Calculated properties

According to DFT (r2SCAN), a neutral Mg vacancy in RbMgSb (P4/nmm) (48-atom cell) has a mean outward NN displacement Δr around the defect of 0.049 Å and a greatest distance moved by any host atom of 0.190 Å.
At the HISS level, S(Se) (site 3 of 3) in ZrMoSe3Te (P3m1) (1 of 12 replaced) shows an electronic density of states near the Fermi level (within about 0.4 eV) of 0.225 states/eV per atom.
According to hybrid DFT (HSE06), SrRh2Zn2 intermetallic (I4/mmm) has an electronic density of states near the Fermi level (within about 0.2 eV) of 0.318 states/eV per atom.
According to DFT-PBEsol, Ta2NbSbO10 (Pm) has a Voigt–Reuss–Hill shear modulus of 22.87 GPa, an aggregate Young's modulus Y (VRH) of 52.74 GPa, a highest Γ-point phonon frequency of the simulation cell of 981.2 cm-1, a ν_VRH of 0.153, a polycrystalline longitudinal elastic wave velocity vl of 3.249 km s⁻¹ and an aggregate shear-wave velocity VS of 2.079 km s⁻¹.
At the PET-OMat-S (machine-learned potential) level, V(Si)^0 (11-fold site) in tantalum ruthenium silicide (Ta2Ru3Si2) (R3m) (28-atom supercell, referenced to the pure elements) shows a defect formation enthalpy ΔHf of 3.6 eV.
At the DFT (LDA) level, a two-dimensional (2D) nanosheet of HfTaSe2Te2 (Cm) (1-layer) shows an electronic density of states near the Fermi level (within about 0.2 eV) of 0.447 states/eV per atom.
According to DFT-PBEsol, Na substituting for Al (site 2 of 3) in FeAl6 (Cmcm) (1 in 24) has an electronic density of states near the Fermi level (within about 0.4 eV) of 0.312 states/eV per atom.
At the DFT (r2SCAN) level, the (100) InGa4P2As3 surface (I-4m2) (6.0 Å thick) shows an EA of 4.8 eV.
According to rVV10, a thin film exposing the (10-10) face of Y3CuAl5 intermetallic (roughly 12 angstroms thick, using the ordered phase's crystallographic axes, outermost yttrium atoms replaced by lanthanum) has a work function of 3.0 eV.
According to SevenNet-0 (machine-learned potential), the (110) surface of Na3BiO4 (P2/c) (8.5 Å film) (remark: doubtful: the cell's symmetry or starting geometry may have kept it from a lower structure) has a γ_surf of 0.9 J/m².
According to r2SCAN+rVV10, a neutral Li vacancy in LiCoSO4F (P-1) (32-atom cell) has a net spin magnetisation per cell of 13 μB and a maximum local spin moment of 2.844 μB.
At the r2SCAN+rVV10 level, the (100) surface of Co3Cu4 (I4mm) (6.2 Å film) shows a total magnetic moment per atom of 0.8 μB/atom.
At the r2SCAN+SOC level, the (110) surface plane of Hf5Ru4In intermetallic (P4/mmm) (9.0 Å thick) shows an electronic density of states near the Fermi level (within about 0.2 eV) of 0.616 states/eV per atom.
According to HISS, the (100) surface plane of CaGa2Sn intermetallic (Pnma) (10.7 Å thick) (remark: doubtful) has a work function of 3.8 eV.
According to hybrid DFT (HSE06), the (11-20) surface of SnGe4Se4Te (R3m) (8.0 Å film) has a γ_surf of 0.2 J/m².
According to PBEsol+D3, V(Zn)^0 (site 1 of 7) in magnesium zinc oxide (MgZn7O8) (Cm) (32-atom supercell, referenced to the pure elements) (remark: doubtful: it includes the strain energy of another functional's geometry) has a defect formation enthalpy ΔHf of 6.3 eV.
At the hybrid DFT (HSE06) level, W(Y) (17-fold site) in yttrium silicide (YSi3) (I4/mmm) (1 of 8 replaced) shows an electronic density of states near the Fermi level (within about 0.4 eV) of 0.321 states/eV per atom.
At the DFT (LDA) level, Tl(Hg) in hexagonal mercuric oxide (1 of 12 replaced) (remark: doubtful: it includes the strain energy of another functional's geometry) shows an energy of substitution of -0.4 eV.
According to DFT (r2SCAN), Zn14FeS6Se9 (P1) has a maximum local spin moment of 3.391 μB.
At the r2SCAN+SOC level, Pd(i)^0 in PdSbF6 (Fm-3m) (32-atom host supercell) shows an electronic density of states near the Fermi level (within about 0.4 eV) of 0.742 states/eV per atom.
According to vdW-DF-C09, the (110) surface plane of Sc5RuPd4 intermetallic (P4/mmm) (6.9 Å thick) (remark: doubtful: it includes the strain energy of another functional's geometry) has a γ_surf of 1.8 J/m².
According to DFT (r2SCAN), a neutral As-on-In antisite in InAl3As4 (I212121) (32-atom cell) has a mean outward NN displacement Δr around the defect of 0.007 Å and a greatest distance moved by any host atom of 0.025 Å.
According to DFT-PBEsol, V(Zn)^0 (site 1 of 3) in magnesium zinc selenide (MgZnSe2) (Cm) (24-atom supercell, referenced to the pure elements) (remark: doubtful: it relaxed to a cell whose proportions differ from the given one's by over 8%) has a defect formation enthalpy ΔHf of 3.6 eV.
According to hybrid DFT (HSE06), the (11-20) surface plane of yttrium gold silicide (YAuSi) (P-6m2) (6.4 Å thick) has a calculated band gap of 0.0 eV.